First-principles data

- zinc substituting for hafnium near the interface of amorphous HfO2 on amorphous InGa3Zn2O8, at a depth of 0.9 Å in amorphous HfO2 from interface 2, 6-fold coordinated by O: HSE06 (remark: one site in one model; a metastable level; this method missed its lab check; includes rebonding) vertical charge transition level above the VBM of amorphous InGa3Zn2O8 (charge -1 → -2) 2.82 eV, reorganisation energy released in charge state -2 after vertical charge transition from -1 1.49 eV, vertical charge transition level above the VBM of amorphous InGa3Zn2O8 (charge -2 → -1) 0.29 eV, reorganisation energy released in charge state -1 after vertical charge transition from -2 1.04 eV, offset ΔQ of the potential energy minima in the configuration coordinate diagram, -1/-2 6.5 amu^½ Å